DFT results

Calculations on C14 Laves phase ScTc2 in P6_3/mmc, #194 with optB88-vdW yield a density of states within about 0.4 eV of the Fermi level of 0.952 states/eV per atom.
With DFT-HSE06, we obtain for Pd3Au2Al in Cmmm, #65 a density of states within about 0.4 eV of the Fermi level of 0.223 states/eV per atom.
With HISS, we obtain for Co7Ag5Cu2 in P3m1, #156 a density of states within about 0.4 eV of the Fermi level of 0.241 states/eV per atom, a spin polarisation near the Fermi level of -8.24 % and a largest spin moment on one atom of 2.348 μB.
With r2SCAN+rVV10, we obtain for In in P4132 a density of states within about 0.4 eV of the Fermi level of 0.390 states/eV per atom.
Calculations on Sc3Hf2Sb3 in P6_3/mcm, #193 with mBEEF yield a density of states within about 0.4 eV of the Fermi level of 0.615 states/eV per atom.
Calculations on Ni at the Co position (NiCo) (next to 2 Ge and 2 P) in Ca2Co4Ge3P in P4mm, #99 (doped with 25% nickel) with GAM yield a density of states within about 0.4 eV of the Fermi level of 0.602 states/eV per atom, a spin polarisation near the Fermi level of -8.82 %, a net spin moment of the cell of 1.258 μB and a largest spin moment on one atom of 1.003 μB.
Calculations on a neutral Sc-on-Ru antisite in Sc3RuPd2 in P4/mmm (24-atom cell) with DFT-r2SCAN yield a density of states within about 0.4 eV of the Fermi level of 0.625 states/eV per atom.
With HISS, we obtain for Cd at the Ga position (CdGa) in Fe6Ga2B in P31m, #157 (1 of 6 replaced) a density of states within about 0.4 eV of the Fermi level of 0.194 states/eV per atom, a spin polarisation near the Fermi level of -26.78 %, a net spin moment of the cell of 48.37 μB and a largest spin moment on one atom of 3.094 μB.